Formula & Symmetry & Case & Theory & Remark & Result \\
\hline
Ca2ZnGe2O7 & P-421m & electrons & r²SCAN + SOC & - & maximum power factor divided by relaxation time at 300 K 2.7 ×10¹⁰ W/(m K² s); maximum power factor divided by relaxation time at 600 K 7.3 ×10¹⁰ W/(m K² s); maximum power factor divided by relaxation time at 900 K 13 ×10¹⁰ W/(m K² s) \\
alpha-Ag₃VO₄ & - & conduction electrons & r²SCAN + SOC & The undoped crystal's own electrons and holes change the coefficient by 10 μV/K or more up to 10¹⁸ per cm³ at 900 K, and the second set's often at heavier doping and lower temperature too. Those values hang on the gap, and on giving electrons and holes the same relaxation time. r2SCAN usually makes a gap too narrow. HSE06 gives these bands a gap of 2.03 eV & maximum power factor divided by relaxation time at 300 K 8.6 ×10¹⁰ W/(m K² s); maximum power factor divided by relaxation time at 600 K 21 ×10¹⁰ W/(m K² s); maximum power factor divided by relaxation time at 900 K 32 ×10¹⁰ W/(m K² s) \\
monoclinic KYGeS₄ & P2₁ & p-type carriers & HSE06 + SOC & - & maximum power factor divided by relaxation time at 300 K 10 ×10¹⁰ W/(m K² s); maximum power factor divided by relaxation time at 600 K 19 ×10¹⁰ W/(m K² s); maximum power factor divided by relaxation time at 900 K 25 ×10¹⁰ W/(m K² s) \\
orthorhombic Cu₃NbSe₂S₂ & Cmm2 & p-type carriers & r²SCAN + SOC & - & (S²σ/τ)_max at T = 300 K subject to abs(S) ≥ 100 μV/K 13 ×10¹⁰ W/(m K² s) \\
Mg2Si2AsP3 & C2 & holes & HSE06 + SOC & - & maximum power factor divided by relaxation time at 300 K 25 ×10¹⁰ W/(m K² s); maximum power factor divided by relaxation time at 600 K 51 ×10¹⁰ W/(m K² s); maximum power factor divided by relaxation time at 900 K 63 ×10¹⁰ W/(m K² s) \\
AgGa5Te8 & C2 & electrons & r²SCAN + SOC & The undoped crystal's own electrons and holes change the coefficient by 10 μV/K or more up to 10¹⁹ per cm³ at 600 K and up to 10¹⁹ at 900 K, and the second set's often at heavier doping and lower temperature too. Those values hang on the gap, and on giving electrons and holes the same relaxation time. r2SCAN usually makes a gap too narrow. HSE06 gives these bands a gap of 0.56 eV & (S²σ/τ)_max at T = 300 K subject to abs(S) ≥ 100 μV/K 2.4 ×10¹⁰ W/(m K² s) \\
orthorhombic InVO₄ (indium vanadium oxide) & Cmcm & p-type carriers & r²SCAN + SOC & - & maximum power factor divided by relaxation time at 300 K 17 ×10¹⁰ W/(m K² s); maximum power factor divided by relaxation time at 600 K 38 ×10¹⁰ W/(m K² s); maximum power factor divided by relaxation time at 900 K 46 ×10¹⁰ W/(m K² s) \\
monoclinic YAg₃P₂S₈ & C2/c & conduction electrons & HSE06 + SOC & - & maximum power factor divided by relaxation time at 300 K 11 ×10¹⁰ W/(m K² s); maximum power factor divided by relaxation time at 600 K 21 ×10¹⁰ W/(m K² s); maximum power factor divided by relaxation time at 900 K 24 ×10¹⁰ W/(m K² s) \\
hexagonal SrAs (strontium arsenide) & P-62m & p-type carriers & r²SCAN + SOC & The undoped crystal's own electrons and holes change the coefficient by 10 μV/K or more up to 10¹⁸ per cm³ at 300 K, up to 10¹⁹ at 600 K and up to 10²⁰ at 900 K, and the second set's often at heavier doping and lower temperature too. Those values, of which some even have their sign reversed, hang on the gap, and on giving electrons and holes the same relaxation time. r2SCAN usually makes a gap too narrow. HSE06 gives these bands a gap of 0.55 eV & maximum power factor divided by relaxation time at 300 K 4.1 ×10¹⁰ W/(m K² s); maximum power factor divided by relaxation time at 600 K 13 ×10¹⁰ W/(m K² s); maximum power factor divided by relaxation time at 900 K 22 ×10¹⁰ W/(m K² s) \\
chalcopyrite CdSnAs₂ & - & conduction electrons & HSE06 + SOC & - & (S²σ/τ)_max at T = 900 K subject to abs(S) ≥ 100 μV/K 3.3 ×10¹⁰ W/(m K² s) \\
monoclinic GaSi₃C₃N & Pm & p-type carriers & HSE06 + SOC & - & maximum power factor divided by relaxation time at 300 K 6.9 ×10¹⁰ W/(m K² s); maximum power factor divided by relaxation time at 600 K 27 ×10¹⁰ W/(m K² s); maximum power factor divided by relaxation time at 900 K 53 ×10¹⁰ W/(m K² s) \\
SrAg6F8 & R-3 & electrons & r²SCAN + SOC & The undoped crystal's own electrons and holes change the coefficient by 10 μV/K or more up to 10¹⁸ per cm³ at 900 K, and the second set's often at heavier doping and lower temperature too. Those values hang on the gap, and on giving electrons and holes the same relaxation time. r2SCAN usually makes a gap too narrow. HSE06 gives these bands a gap of 2.39 eV & maximum power factor divided by relaxation time at 300 K 3.2 ×10¹⁰ W/(m K² s); maximum power factor divided by relaxation time at 600 K 8.9 ×10¹⁰ W/(m K² s); maximum power factor divided by relaxation time at 900 K 16 ×10¹⁰ W/(m K² s) \\
BaGe4O9 & P321 & electrons & HSE06 + SOC & - & maximum power factor divided by relaxation time at 300 K 2.6 ×10¹⁰ W/(m K² s); maximum power factor divided by relaxation time at 600 K 6.9 ×10¹⁰ W/(m K² s); maximum power factor divided by relaxation time at 900 K 13 ×10¹⁰ W/(m K² s) \\
hexagonal KSnSb (potassium tin antimonide) & P6₃mc & p-type carriers & HSE06 + SOC & - & maximum power factor divided by relaxation time at 300 K 2.9 ×10¹⁰ W/(m K² s); maximum power factor divided by relaxation time at 600 K 8.9 ×10¹⁰ W/(m K² s); maximum power factor divided by relaxation time at 900 K 16 ×10¹⁰ W/(m K² s) \\
orthorhombic K₂CuP (potassium copper phosphide) & Cmcm & conduction electrons & r²SCAN + SOC & - & maximum power factor divided by relaxation time at 300 K 3.9 ×10¹⁰ W/(m K² s); maximum power factor divided by relaxation time at 600 K 12 ×10¹⁰ W/(m K² s); maximum power factor divided by relaxation time at 900 K 25 ×10¹⁰ W/(m K² s) \\
Ag2CdGeS4 & I-42m & electrons & HSE06 + SOC & - & maximum power factor divided by relaxation time at 300 K 1.7 ×10¹⁰ W/(m K² s); maximum power factor divided by relaxation time at 600 K 4.7 ×10¹⁰ W/(m K² s); maximum power factor divided by relaxation time at 900 K 8.4 ×10¹⁰ W/(m K² s) \\